First-principles data

formula & symmetry & system & theory & remark & result \\
\hline
LaAlSi$_{2}$ & P$\bar{3}$m1 & (11$\bar{2}$0) facet, 4.2 Å film & HISS+SOC & doubtful: it includes the strain energy of another functional's geometry & E$_{surf}$ 1.0 J/m² \\
Sc$_{3}$Au$_{2}$Al$_{3}$Zn & Cm & - & HISS+SOC & doubtful: it includes the strain energy of another functional's geometry & E$_{mix}$ (ref. Sc$_{3}$Au$_{2}$Zn$_{4}$ and Sc$_{3}$Au$_{2}$Al$_{4}$, both C2/m) -16.30 meV/atom \\
Sc3ZrO & Pm-3m & neutral Zr vacancy, 40-atom cell, from the pure elements & PET-OMAD-S (machine-learned potential) & - & formation energy E$_{f}$ 1.0 eV \\
Sr2Ag2ZrSe5 & C2/m & - & HSE06 hybrid DFT & - & mean bond length at the Se site for 2-fold coordination 2.684 Å \\
Ni$_{2}$AgIn$_{2}$ & - & (11$\bar{2}$0) slab, about 9 Å thick, with Co for the outermost Ag & r2SCAN meta-GGA & - & E$_{vac}$ − E$_{F}$ 4.4 eV \\
2H-CuAlO$_{2}$ & - & (10$\bar{1}$0) facet, 9.9 Å film & HSE06 hybrid DFT & - & CBM depth below vacuum 2.6 eV \\
SrMg$_{6}$La$_{5}$ & - & (001) slab, about 8 Å thick ({110} on the underlying cubic axes), with Lu for the outermost La & HSE06 hybrid DFT & doubtful & near-Fermi-level density of states (DOS, window half-width ≈ 0.2 eV) 0.761 states/eV per atom \\
K2UO4 & I4/mmm & (001) surface, 13.2 Å film & PBEsol+SOC & - & CBM depth below vacuum 2.0 eV \\
CrSeI & Pmmn & - & HSEsol & - & theoretical band gap E$_{g}$ 0.9 eV \\
CuZn$_{8}$ & I4/mmm & - & PET-MAD-S 1.6 (machine-learned potential) & without LO-TO splitting & maximum zone-center phonon frequency (no LO-TO splitting) 172 1/cm \\
MgNbPd$_{6}$ & P4/mmm & scandium substitutional on niobium, 1 in 4 & DFT (PBEsol) & - & substitution energy E$_{sub}$ -1.1 eV \\
CaMg2Rh & Cmcm & neutral Rh-on-Mg antisite, 32-atom cell & HSE06 hybrid DFT & - & near-Fermi-level density of states (DOS, window half-width ≈ 0.4 eV) 0.428 states/eV per atom \\
SrGeS3 & Pm-3m & - & HSE06 hybrid DFT & - & cell volume per atom 22 Å^3/atom \\
Sr$_{2}$HfAlO$_{6}$ & Fm$\bar{3}$m & - & r2SCAN meta-GGA & - & lattice constant a 7.905 Å \\
Y$_{3}$MnAl$_{3}$Ge$_{2}$ & P$\bar{6}$2m & (10$\bar{1}$0) facet, 11.9 Å film & optB88-vdW & not the ground state; doubtful: it includes the strain energy of another functional's geometry & E$_{surf}$ 1.4 J/m² \\
MgHgZn$_{2}$S$_{4}$ & R3m & iodine substitutional on sulfur (next to 1 Hg and 3 Mg), 1 in 16 & DFT-LDA & doubtful & net magnetic moment of the simulation cell (spin only) 0.002 μB; largest atomic spin magnetic moment 0.000 μB \\